DFT results

At the DFT-r2SCAN level, ThWB4 [Cmmm] shows a crystallographic density Dx of 11.18 g/cm³, an E_hull (compound itself excluded from the hull) of -13 meV atom⁻¹, a cohesive energy Ec of 7.00 eV atom⁻¹ and a DOS(EF) of 0.33 per eV per atom. In experiments on ThWB4 (Cmmm), the density is 11.25 g/cm³ (X-ray density, X-ray diffraction).

At the r2SCAN+rVV10 level, ErNaO₆Ti₂ [Pmn2₁, #31] shows a crystallographic density Dx of 5.90 g/cm³ and an E_hull (compound itself excluded from the hull) of -12 meV atom⁻¹.

At the DFT-r2SCAN level, As₂Sc₃Te [C2/m, #12] shows a crystallographic density Dx of 5.17 g/cm³, an E_hull (compound itself excluded from the hull) of 40 meV atom⁻¹, a cohesive energy Ec of 4.88 eV atom⁻¹ and a DOS(EF) of 0.38 per eV per atom.

According to DFT-r2SCAN, Fe₄Zn₅ [I4/mmm, #139] has a crystallographic density Dx of 7.91 g/cm³, an E_hull (compound itself excluded from the hull) of 11 meV atom⁻¹, a cohesive energy Ec of 2.89 eV atom⁻¹ and a DOS(EF) of 0.40 per eV per atom.

According to DFT-r2SCAN, ErFe4Ge2 [Pnnm] has a crystallographic density Dx of 8.57 g/cm³, an E_hull (compound itself excluded from the hull) of 34 meV atom⁻¹ and a DOS(EF) of 0.45 per eV per atom.

At the DFT-r2SCAN level, Mg₃N₄Tc [Pmn2₁, #31] shows a crystallographic density Dx of 3.69 g/cm³, an E_hull (compound itself excluded from the hull) of 3 meV atom⁻¹, a cohesive energy Ec of 4.54 eV atom⁻¹ and a DOS(EF) of 0.30 per eV per atom.

At the r2SCAN+rVV10 level, Sn2TeS2 [Ama2] shows a crystallographic density Dx of 5.09 g/cm³, an E_hull (compound itself excluded from the hull) of 151 meV atom⁻¹, a cohesive energy Ec of 3.39 eV atom⁻¹ and a DOS(EF) of 0.34 per eV per atom.

According to DFT-r2SCAN, HgIn₄Te₃ [P2/c, #13] has a crystallographic density Dx of 7.20 g/cm³, an E_hull (compound itself excluded from the hull) of 67 meV atom⁻¹, a cohesive energy Ec of 2.41 eV atom⁻¹ and a DOS(EF) of 0.31 per eV per atom.